DFT results

PBE gives trigonal LaCeCu₂Sn₂ [P3̄m1] (+3% (112̄0) biaxial strain, out-of-plane dimension fixed) a ⟨d_NN⟩ of 2.902 Å, a distance from lanthanum to the closest atom in its first coordination shell of 3.431 Å and a largest La–ligand distance in the first coordination shell of 3.539 Å.